DFT results

At the MACE-MPA-0 (machine-learned potential) level, rhombohedral Ir<sub>3</sub>Ge<sub>4</sub> [#166] shows a Voigt–Reuss–Hill shear modulus of 40.50 GPa, a VRH-averaged elastic modulus E of 111.8 GPa, a C<sub>11</sub> of 168.4 GPa, a C<sub>12</sub> of 133.1 GPa, a C<sub>13</sub> of 129.5 GPa and a C<sub>33</sub> of 327.1 GPa. At the SevenNet-l3i5 (machine-learned potential) level, tetragonal PdNiSn<sub>4</sub> [#123] shows a Voigt–Reuss–Hill shear modulus of 14.29 GPa, a VRH-averaged elastic modulus E of 40.28 GPa, a C<sub>11</sub> of 94.70 GPa, a C<sub>12</sub> of 72.52 GPa, a C<sub>13</sub> of 57.85 GPa and a C<sub>33</sub> of 103.4 GPa. According to PET-OMat-S (machine-learned potential), orthorhombic Fe<sub>2</sub>Rh<sub>3</sub>Pt<sub>2</sub>Ni [#38] has a Voigt–Reuss–Hill shear modulus of 80.49 GPa, a VRH-averaged elastic modulus E of 203.2 GPa, an isotropic Poisson ratio (VRH) of 0.262, a longitudinal wave velocity of the polycrystalline aggregate of 4.340 km s⁻¹, an aggregate shear-wave velocity V<sub>S</sub> of 2.463 km s⁻¹ and a Debye characteristic temperature from elastic data of 341.6 K. At the SevenNet-0 (machine-learned potential) level, NaHF2 [R-3m] shows a Voigt–Reuss–Hill shear modulus of 10.81 GPa, a VRH-averaged elastic modulus E of 29.28 GPa, a C<sub>11</sub> of 43.54 GPa, a C<sub>12</sub> of 18.12 GPa, a C<sub>13</sub> of 27.14 GPa and a C<sub>33</sub> of 94.42 GPa. At the SevenNet-l3i5 (machine-learned potential) level, tetragonal BaNiSnGe<sub>2</sub> [#107] shows a Voigt–Reuss–Hill shear modulus of 20.76 GPa, a VRH-averaged elastic modulus E of 55.91 GPa, a C<sub>11</sub> of 88.79 GPa, a C<sub>12</sub> of 49.35 GPa, a C<sub>13</sub> of 46.58 GPa and a C<sub>33</sub> of 83.67 GPa. According to r²SCAN, Mo2CrMn [Fm-3m] (remark: doubtful) has a Voigt–Reuss–Hill shear modulus of 110.8 GPa, an isotropic Poisson ratio (VRH) of 0.323, a longitudinal wave velocity of the polycrystalline aggregate of 6.748 km s⁻¹, an aggregate shear-wave velocity V<sub>S</sub> of 3.448 km s⁻¹ and a Debye characteristic temperature from elastic data of 485.2 K. According to MACE-MPA-0 (machine-learned potential), cubic Ag<sub>3</sub>NO<sub>4</sub> [#215] has a Voigt–Reuss–Hill shear modulus of 3.97 GPa, a VRH-averaged elastic modulus E of 11.68 GPa, a C<sub>11</sub> of 76.77 GPa, a C<sub>12</sub> of 61.39 GPa, a C<sub>44</sub> of 2.46 GPa and an isotropic Poisson ratio (VRH) of 0.471. According to MACE-MPA-0 (machine-learned potential), NbCu2 [I4/mmm] has a Voigt–Reuss–Hill shear modulus of 48.11 GPa, a VRH-averaged elastic modulus E of 129.6 GPa, a C<sub>11</sub> of 174.0 GPa, a C<sub>12</sub> of 120.9 GPa, a C<sub>13</sub> of 123.7 GPa and a C<sub>33</sub> of 186.0 GPa. According to SevenNet-l3i5 (machine-learned potential), triclinic MnNi<sub>4</sub>Au [#2] (remark: not the ground state) has a Voigt–Reuss–Hill shear modulus of 47.67 GPa, a VRH-averaged elastic modulus E of 130.9 GPa, a maximum phonon frequency at Γ (simulation cell) of 253.9 cm⁻¹, an isotropic Poisson ratio (VRH) of 0.373, a longitudinal wave velocity of the polycrystalline aggregate of 4.644 km s⁻¹ and an aggregate shear-wave velocity V<sub>S</sub> of 2.093 km s⁻¹. At the MACE-MPA-0 (machine-learned potential) level, tetragonal Ti<sub>5</sub>TaSb<sub>2</sub> [#115] shows a Voigt–Reuss–Hill shear modulus of 53.21 GPa, a VRH-averaged elastic modulus E of 142.4 GPa, a C<sub>11</sub> of 240.2 GPa, a C<sub>12</sub> of 103.7 GPa, a C<sub>13</sub> of 93.46 GPa and a C<sub>33</sub> of 256.8 GPa. According to MACE-MPA-0 (machine-learned potential), tetragonal Fe<sub>5</sub>Sn<sub>7</sub> [#107] has a Voigt–Reuss–Hill shear modulus of 38.48 GPa, a VRH-averaged elastic modulus E of 99.63 GPa, a C<sub>11</sub> of 132.3 GPa, a C<sub>12</sub> of 71.61 GPa, a C<sub>13</sub> of 48.17 GPa and a C<sub>33</sub> of 129.4 GPa. At the PET-OMat-S (machine-learned potential) level, cubic Cu<sub>3</sub>IrAl<sub>8</sub> [#221] shows a Voigt–Reuss–Hill shear modulus of 35.73 GPa, a VRH-averaged elastic modulus E of 96.01 GPa, a C<sub>11</sub> of 143.3 GPa, a C<sub>12</sub> of 81.60 GPa, a C<sub>44</sub> of 39.44 GPa and an isotropic Poisson ratio (VRH) of 0.343.